Calculated properties

fluorinated (0001)-oriented alpha-phase Al2O3, fluorine areal density 15.3×10¹⁴ cm⁻², ligand transfer F* + CH3COCl → Cl* + CH3COF, which hands Cl to a top Al atom (originally bonded to 3 O and 3 F), 1.37 nm² cell; HSE06-D3(BJ)//r²SCAN+rVV10 (remark: not checked against measurements; a surface atom is also pulled from its site; the product has a lower form); reaction energy ΔE = E(separated products) − E(separated reactants) 2.54 eV; reaction energy of the product desorption step 0.43 eV
Al0.5Ga0.5N(0001) with H covering the rest of the surface, reaction NH2* + H* → NH3(g) (recombinative desorption) at two neighbouring top atoms (Ga-NH2 and Ga-H), H on three top atoms in four, 1.02 nm² cell; HSE06-D3(BJ)//r²SCAN+rVV10 (remark: not checked against measurements; one random arrangement of the alloy; the initial surface has a lower form; the surface rearranged as it relaxed); ΔE_rxn (to separated products) 3.10 eV; ΔE to the adsorbed products (before desorption) 1.17 eV
CH3C(CH2)N* → CH3CN* + CH2* on N-precovered, Si-terminated CoSi2(111) (5.4 N/nm²), 1.12 nm² cell; RPBE//rev-vdW-DF2 (remark: not checked against measurements; the surface itself rearranges; the layer rearranges into a lower form than its reference; the layer has a lower arrangement that the search missed; may include a further rebuilding of the surface; the layer is metastable); ΔEr (each adsorbed species calculated separately) 1.25 eV
cleavage of SiH3Cl* into SiH2Cl* + H* on a tetragonal MoSi2(112) slab terminated by Si and pre-covered by 1.8 C6H6 per nm², 1.65 nm² cell; r²SCAN+rVV10//rev-vdW-DF2 (remark: not checked against measurements; an adsorbed state may be short-lived); ΔEr (each adsorbed species calculated separately) -0.77 eV
bare anatase TiO2(001), etch step (*Cl)2(*O)TiCl2 → the surface without it + TiCl4(g) (TiCl4 leaving; once the site has reacted with 4 HCl), 1.28 nm² cell; r²SCAN+rVV10 (remark: not checked against measurements; it's only for a move to another site; the surface is metastable, as it has a lower form); reaction energy with the adsorbed products as the final state 1.10 eV
O2* → 2 O* on CO-precovered Rh(111) (9.9 CO/nm²), 1.01 nm² cell; r²SCAN+rVV10//rev-vdW-DF2 (remark: not checked against measurements; the slab's lower magnetic state isn't used); ΔEr (each adsorbed species calculated separately) -2.44 eV
reaction Rh(CH2CHCH2)* → Rh* + CH2CHCH2* on Al/Rh-terminated RhAl(110) precovered with 3.0 Cl per nm², 1.01 nm² cell; optB88-vdW//rev-vdW-DF2 (remark: this method puts whole depositions too far uphill; the layer rearranges into a higher form than its reference, and a lower one may exist); ΔEr (each adsorbed species calculated separately) 0.15 eV
reaction Hf(CpH)Cl2* → HfCl2* + CpH* on Hf/N-terminated HfN(100); rev-vdW-DF2 (remark: this method puts whole depositions too far uphill); ΔEr (each adsorbed species calculated separately) 0.56 eV
β-Si3N4(0001) with 6.0 NH2 and 6.0 NH per nm², reaction N-H* + N-Sn(NMe2)3* → (N)2Sn(NMe2)2* + HNMe2 (later ligand exchange; following N-H* + Sn(NMe2)4 → N-Sn(NMe2)3* + HNMe2; the grafted Sn is bonded to one NH of the surface), 1.50 nm² cell; HSE06-D3(BJ)//r²SCAN+rVV10 with a CCSD(T) cluster correction (remark: not checked against measurements; may be largely strain); ΔE_rxn (to separated products) 0.57 eV; ΔE to the adsorbed products (before desorption) 0.28 eV; energy cost of releasing the product molecule from the surface into the gas phase 0.29 eV
(2×1)-reconstructed Si(100) carrying one Br on every dimer atom, etch step (*Si)2(*SiBr)SiBr + F(g) → (*Si)2SiBrF + *SiBr• (F• breaking the Si-Si dimer bond), 1.18 nm² cell; r²SCAN+rVV10 (remark: not checked against measurements; other bonds change too); reaction energy from the separated reactants to the product -3.22 eV
the reaction Ni(dmap)2* + O* → Ni(CH3N(CH3)CH2C(CH3)O)(dmap)* + OH* on Ni(111), dmap: 1-dimethylamino-2-propoxide; RPBE//rev-vdW-DF2 (remark: this method puts whole depositions too far uphill); ΔEr (each adsorbed species calculated separately) 0.26 eV
isomerization of cyclic C(CC)CCCHCH(ads) to CHCHC(CC)CC(ads) over Al/Ru-terminated RuAl (110); optB88-vdW//rev-vdW-DF2 (remark: not checked against measurements); ΔEr (each adsorbed species calculated separately) 0.76 eV
otherwise clean silicon(001) with the 2×1 reconstruction, reaction Br* + H* → HBr(g) (recombinative desorption) at facing atoms of two dimer rows (Si-Br and Ge-H), 2.36 nm² cell; r²SCAN+rVV10 (remark: not checked against measurements; a state with two lone dangling bonds may have a lower, spin-polarized form); ΔE_rxn (to separated products) 2.37 eV
Ta3N5 in the amorphous state, reaction Ta-N + H2S → Ta-SH + H-N of one molecule with one Ta-N bond, lowest found in a search over such bonds; PBE0-D3(BJ) on r²SCAN+rVV10 geometries (remark: the same calculation in r2SCAN+rVV10 missed its lab check on reaction energies; a learned potential made the glass; the search is unsure in glasses with a metal; the attacked bond doesn't fully break); overall reaction energy from the free gas molecule and guest-free glass to the product (negative if downhill) -0.75 eV
CH3N(CH2)CH2CH2N(CH3)CH3* → CH3N(CH)CH2CH2N(CH3)CH3* + H* on the Al-terminated Ni2Al3(10-11) surface; rev-vdW-DF2 (remark: not checked against measurements); ΔEr (each adsorbed species calculated separately) 0.09 eV
H2O* dissociation to OH* + H* on Cl/Ru(0001) with 6.9 Cl atoms/nm², 1.02 nm² cell; rev-vdW-DF2 (remark: not checked against measurements); ΔEr (each adsorbed species calculated separately) 0.63 eV